Task: estimate the r²SCAN+rVV10 result for the Cu(001)/Sr-terminated SrSnO₃(010) interface.
Answer: spacing 2.33 Å

Task: estimate the r²SCAN+rVV10 result for Os(0001) on LiCl(110) (rock salt structure).
Answer: spacing 2.60 Å

Task: estimate the r²SCAN+rVV10 result for the Tl(0001)/Zr-terminated CaZrO₃(010) interface.
Answer: spacing 2.62 Å

Q: What does r²SCAN+rVV10 give for the TiN(001)/La₂O₃(0001) interface?
A: The spacing is 2.10 Å.

Task: estimate the r²SCAN+rVV10 result for the Ru(0001)/corundum-structured In₂O₃(0001) interface.
Answer: spacing 2.31 Å

Task: estimate the r²SCAN+rVV10 result for the Pt(111)/tetragonal zirconia-structured ZrO₂(001) interface.
Answer: spacing 1.98 Å

Task: estimate the r²SCAN+rVV10 result for Sn(100) on CaSnO3(001) (orthorhombic perovskite structure).
Answer: spacing 2.00 Å

Q: What does r²SCAN+rVV10 give for the Rh(111)/ZrSiO₄(100) interface?
A: The spacing is 2.01 Å.

Q: What does r²SCAN+rVV10 give for the Al(001)/YF₃(111) interface?
A: The spacing is 1.62 Å.

Q: What does r²SCAN+rVV10 give for the Au(001)/YOF(0001) interface?
A: The spacing is 2.68 Å.

Task: estimate the r²SCAN+rVV10 result for the Re(0001)/LaAlO₃(101̄4) interface.
Answer: spacing 1.78 Å

Q: What does r²SCAN+rVV10 give for In(101) on Y2Si2O7(111) (thortveitite structure)?
A: The spacing is 2.42 Å.

Q: What does r²SCAN+rVV10 give for the Cd(0001)/YF₃(010) interface?
A: The spacing is 3.01 Å.

Q: What does r²SCAN+rVV10 give for the Rh(001)/LaScO₃(001) interface?
A: The spacing is 1.63 Å.

Q: What does r²SCAN+rVV10 give for Pt(111) on Hf-ended SrHfO3(010) (orthorhombic perovskite structure)?
A: The spacing is 2.18 Å.

Q: What does r²SCAN+rVV10 give for the Au(001)/NbN(110) interface?
A: The spacing is 2.01 Å.

Q: What does r²SCAN+rVV10 give for the Ru(0001)/LaScO₃(100) interface?
A: The spacing is 1.62 Å.

Task: estimate the r²SCAN+rVV10 result for the Mg(0001)/SrHfO₃(001) interface.
Answer: spacing 1.66 Å

Task: estimate the r²SCAN+rVV10 result for the Ag(001)/brookite-structured TiO₂(110) interface.
Answer: spacing 1.87 Å

Task: estimate the r²SCAN+rVV10 result for Cu(111) on CdF2(111) (fluorite structure).
Answer: spacing 2.15 Å

Q: What does r²SCAN+rVV10 give for Pd(111) on BaO(001) (rock salt structure)?
A: The spacing is 2.42 Å.

Task: estimate the r²SCAN+rVV10 result for the W(110)/BaF₂(110) interface.
Answer: spacing 2.28 Å

Q: What does r²SCAN+rVV10 give for Pd(111) on InTaO4(010) (wolframite structure)?
A: The spacing is 2.05 Å.

Task: estimate the r²SCAN+rVV10 result for the Cd(0001)/polar orthorhombic hafnia-structured HfO₂(100) interface.
Answer: spacing 2.59 Å